Simulation summary

crystal & theory & remark & out-of-plane high-frequency dielectric constant of the film \\
\hline
SiO2(001) (P41212)/bcc Mo(100) & r²SCAN+rVV10 & this method missed its lab check & 2.25 \\
tetragonal LaOBr(001)/fcc Rh(100) & r²SCAN+rVV10 & this method missed its lab check & 4.26 \\
trigonal Mg(OH)2(0001)/cubic Ir(111) & r²SCAN+rVV10 & carriers leaked into the film; this method missed its lab check & 2.58 \\
tetragonal HfO2(101)/fcc Pt(111), which rearranged & r²SCAN+rVV10 & this method missed its lab check & 4.77 \\
rhombohedral LaAlO3(01-12)/tetragonal TiAl(001), which rearranged & r²SCAN+rVV10 & carriers leaked into the film; this method missed its lab check & 4.44 \\
Fm-3m MgO(100) on Fm-3m TiN(100) & r²SCAN+rVV10 & this method missed its lab check & 3.02 \\
hexagonal AlN(10-10)/orthorhombic NiSi(011) & r²SCAN+rVV10 & this method missed its lab check & 4.20 \\
Fd-3m MgAl2O4(100) on Pnma SrRuO3(010) & r²SCAN+rVV10 & this method missed its lab check & 2.94 \\
R-3c Al2O3(0001) on Fm-3m Pt(111), which rearranged & r²SCAN+rVV10 & this method missed its lab check & 3.09 \\
trigonal SiO2(01-11)/hexagonal Ti(10-10) & r²SCAN+rVV10 & this method missed its lab check & 2.46 \\
monoclinic ScAl3N4(010)/tetragonal TiAl(101) & r²SCAN+rVV10 & this method missed its lab check & 4.81 \\
P63mc AlN(11-20) on Fm-3m Pd(111) & r²SCAN+rVV10 & this method missed its lab check & 4.20 \\
tetragonal BiOCl(001)/hexagonal Ti(10-11) & r²SCAN+rVV10 & this method missed its lab check & 4.76 \\
X1-La2SiO5(010)/cubic Ir(111) & r²SCAN+rVV10 & this method missed its lab check & 3.66 \\
Pnma LaLuO3(100) on Fm-3m Pd(100) & r²SCAN+rVV10 & this method missed its lab check & 4.44 \\
P-3m1 Ca(OH)2(0001) on monolayer MoTe2 & r²SCAN+rVV10 & this method missed its lab check & 2.49 \\
orthorhombic AlGaN2(010)/cubic TaC(100) & r²SCAN+rVV10 & carriers leaked into the film; this method missed its lab check & 4.76 \\
triclinic HfZrO4(110)/fcc Au(100) & r²SCAN+rVV10 & this method missed its lab check & 4.83 \\
P21/c ZrO2(11-1) on Im-3m Ta(100) & r²SCAN+rVV10 & this method missed its lab check & 4.83 \\
trigonal La2O3(0001)/bcc Nb(111) & r²SCAN+rVV10 & this method missed its lab check & 4.42 \\
monoclinic HfZrO4(10-2)/fcc Pt(111) & r²SCAN+rVV10 & this method missed its lab check & 4.85 \\
orthorhombic YF3(010)/cubic TaN(100) & r²SCAN+rVV10 & this method missed its lab check & 2.59 \\
tetragonal TeO2(101)/α-Ta(100) & r²SCAN+rVV10 & this method missed its lab check & 5.27 \\
cubic ZrO2(110) (distorted by relaxation)/hexagonal WC(11-20) & r²SCAN+rVV10 & this method missed its lab check & 5.32 \\